Simulation summary

| formula | space group | method | atomic volume [Å3/atom] |
|---|---|---|---|
| Hf3ZrO8 | P-4m2 | revPBE | 12 |